Computed values

a single W adatom on Ta(110) with Mg in a quarter of its top layer by transition-state theory on RPBE with r2SCAN+rVV10's prefactor (remark: not checked against measurements; the adatom is metastable, as it's lower once it enters or rearranges the surface; the added element's arrangement is assumed; the prefactor is assumed, and may be tenfold off) -> exchange frequency per pathway with a surface atom at 25 °C 0.020 s⁻¹, exchange frequency per pathway with a surface atom at 100 °C 15 s⁻¹, exchange frequency per pathway with a surface atom at 250 °C 27000 s⁻¹, exchange frequency per pathway with a surface atom at 400 °C 1.8e+06 s⁻¹
interstitial O near the interface of SiO2 on the polar faces of 4H-SiC, 0.6 Å into the amorphous SiO2 from interface 2, the C face, (000-1), of 4H-SiC against SiO2, bonded to 1 C + 2 Si at charge +2, bonded to 2 Si at charge -2 by DFT-r2SCAN (remark: one site in one model; its depth differs with its charge; the same calculation in HSE06 missed its lab check) -> defect effective U parameter centered on charge state +1 -1.29 eV
Ru(C2H5)Cp(CO)2 adsorbed on Ru(0001) precovered with 7.5 O per nm², 1.59 nm² surface supercell by r2SCAN+rVV10//rev-vdW-DF2 (remark: the same calculation in rev-vdW-DF2 missed its lab check on clean surfaces; an adsorbed state may be short-lived) -> energy of adsorption (negative = exothermic) -2.54 eV, adsorption energy relative to that on the clean surface (positive = destabilized) 0.77 eV
near-interface hydrogen interstitial in a-Al2O3/bixbyite-In2O3(001), 2.6 Å into the bixbyite In2O3 from interface 2, bonded to 1 O at charge +1, bonded to 1 Al + 1 In at charge -1 by DFT-HSE06 (remark: one site in one model) -> integrated spin density in charge state +1 0.00 Bohr magnetons, d(H–O), shortest bond of the H atom, q = +1 0.984 Å, IAO charge on the hydrogen atom (q = +1) 0.37 e
amorphous In-Zn oxide (In:Zn = 1:3), O atom (bonded to 2 In and 2 Zn; 3.73 Å from the defect) at an O vacancy holding one H (charge -1; as H on metal; the missing O was bonded to 3 In and 1 Zn; nearest metals Zn at 1.8 Å, In at 1.9 Å, Zn at 2.0 Å, In at 2.8 Å and In at 3.7 Å) by LAK on r2SCAN geometries (remark: such values missed their lab check; a learned potential made the glass; it may ionize in a larger cell; metals trap two of the electrons, and in HSE06 such forms are almost never as stable as charge +1; includes a lasting rearrangement of the glass) -> oxygen-17 quadrupolar coupling C_Q -1.85 MHz
HfZrO4 (Pc), La on Hf's site next to Y on Zr's site, polar orthorhombic phase, Hf and Zr in alternate (001) planes, charge -1, spin 1/2, about C1 symmetry, nucleus: Hf with 7 O at 2.07 to 2.20 Å, 2.13 Å from the atom with the most spin by DD-PBE0 on HSE06 geometries (remark: this charge is never the stable one; the defect's images may have set the spin's place; the isotropic part lacks core polarization) -> isotropic component of the ¹⁷⁷Hf hyperfine tensor -15.0 MHz, axial part (A∥ − A_iso)/2 of the ¹⁷⁷Hf hyperfine tensor -0.46 MHz
otherwise clean GaSb(110), reaction AsH2C(CH3)3(g) + CH3* → AsHC(CH3)3* + CH4(g) (exchange with a surface group; the molecule's H atom bonds to the surface group's C atom, and the rest of the molecule stays on the surface) at a surface Ga atom, a neighbouring Sb bears H, 1.58 nm² cell by transition-state theory on HSE06-D3(BJ)//r2SCAN+rVV10 (remark: not checked against measurements) -> log₁₀ of the first-order rate constant for reaction from the adsorbed state, in s⁻¹, at 400 °C 3.0, log₁₀ of the first-order rate constant for reaction from the adsorbed state, in s⁻¹, at 550 °C 4.7, log₁₀ of the first-order rate constant for reaction from the adsorbed state, in s⁻¹, at 700 °C 5.9
layered hexagonal ZnO doped with 8.33 cat% Ca, held flat, on a wurtzite-phase (0001) template at -2% epitaxial strain, single quasirandom Zn44Ca4O48 supercell by r2SCAN+rVV10 -> effective coordination of Zn atoms 3.4, average bond distance of Zn to its bonded neighbors 1.890 Å, effective coordination of Ca atoms 4.7, average bond distance of Ca to its bonded neighbors 2.221 Å, effective coordination of O atoms 3.2, average bond distance of O to its bonded neighbors 1.893 Å
gas-phase abstraction Rh(MeCp)(chd) + Br → Rh(cyclo[CH2CHCHCHCHCH])(MeCp) + HBr, chd: 1,3-cyclohexadiene by ωB97X-D3(BJ) -> C–H bond distance (reacting bond, first reactant) 1.11 Å, Mayer bond order of the first reactant's reacting carbon–hydrogen bond 0.94, Hirshfeld charge q_Rh in reactant 1 0.33 e, Hirshfeld atomic charge of the carbon at the reaction centre in the first reactant -0.08 e
AlHMe2 adsorbed on bare monoclinic HfO2(-111), not dissociated, surface concentration 0.76E14 cm-2 by rev-vdW-DF2//r2SCAN+rVV10 (remark: not checked against measurements; counts from the monomer, though the vapour can be largely dimers) -> adsorption energy, defined as E(adsorbate/surface) − E(surface) − E(free adsorbate) -2.41 eV
clean Cu(111) + 4.6 I/nm², recoil ejection of CuI from the surface, single trajectory, E_recoil = 6.109 eV, whole-group kick of CuI (shared ligands counted) outward along the surface normal, 9 Cu-Cu + 2 I-Cu anchoring bonds, Cu depth 2.22 Å below the highest atom, 0.66 nm² cell at 0 K by r2SCAN molecular dynamics -> net restoring force F acting on the recoiling CuI at 22.85 fs 1.45 eV/Å, net restoring force F acting on the recoiling CuI at 46 fs 1.47 eV/Å, net restoring force F acting on the recoiling CuI at 65.97 fs 1.44 eV/Å, net restoring force F acting on the recoiling CuI at 91.13 fs 1.37 eV/Å, net restoring force F acting on the recoiling CuI at 124.14 fs 1.08 eV/Å, net restoring force F acting on the recoiling CuI at 150.96 fs 0.82 eV/Å
bixbyite indium sesquioxide, magnesium-for-indium substitution neighboring a nitrogen-for-oxygen substitution, minimum-energy configuration at every charge state by DFT-r2SCAN (remark: the supercell may bias an open shell's anisotropy; not checked against measurements) -> minimum dE_f/dε over defect orientations for biaxial tensile strain in the (001) plane, q = +1, E_F at the VBM -32 meV/%, maximum dE_f/dε over defect orientations for biaxial tensile strain in the (001) plane, q = +1, E_F at the VBM 62 meV/%, rate of change of the formation energy with uniaxial-stress tensile strain along [110], q = +1, Fermi energy at the valence band edge, lowest value over orientations -16 meV/%, maximum strain derivative of the defect formation energy over orientations, uniaxial tension along [110], charge state +1, Fermi level at the VBM 58 meV/%
trimolybdenum silicide (Pm-3n), migration of the manganese interstitial by DFT-r2SCAN (remark: not checked against measurements) -> E_m (3D) 0.95 eV, dissolution energy of Mn at the rate-limiting saddle point (reference: bulk manganese) 6.46 eV
gas-phase abstraction Ru(dmbd)(CO)3 + O → Ru(CH3C(CH2)C(CH2)CH2)(CO)3 + OH, dmbd: 2,3-dimethylbutadiene by PW6B95-D3(BJ)//ωB97X-D3(BJ) (remark: the same calculation in ωB97M-V missed its lab check on transition metals' reaction enthalpies) -> heat of reaction ΔH at 298 K -43.6 kJ/mol
Cu-on-In substitutional defect near the amorphous HfO2/amorphous In3GaZn2O8 heterointerface, 0.6 Å into the amorphous In3GaZn2O8 from interface 2, at a site bonded to 6 O, Fermi level at the VBM of amorphous In3GaZn2O8, against fcc Cu and tetragonal In by DFT-HSE06 (remark: one site in one model; includes a wider rearrangement of the stack; a hybrid's energy for a metal is a doubtful reference; not checked against measurements) -> E_f (q = +1) 2.66 eV
Hf(NMe2)4 adsorbed on AlN(0001), with three F for every four top Al atoms, coverage 1.00 per nm², intact by r2SCAN+rVV10 (remark: partly dissociated, with a bond stretched by over 18%; the slab has an unscreened polarization field; a bond of the surface opens) -> shortest bond from adsorbate Hf to surface F 2.15 Å, shortest bond from adsorbate N to surface Al 2.00 Å, maximum change in Hf–N bond length upon adsorption 0.376 Å, maximum change in C–N bond length upon adsorption 0.055 Å, maximum change in C–H bond length upon adsorption -0.013 Å